First-principles data

| compound | system | method | remark | segregation energy from a substitutional site in bulk Ru (negative if bound) [eV] |
|---|---|---|---|---|
| zirconium impurity at the (20-21)[1-210] symmetric tilt boundary in hexagonal close-packed ruthenium | substituting for Ru 1.2 Å from the boundary plane, one solute atom per 0.72 nm² | DFT-r2SCAN | this method missed its lab check | -0.06 |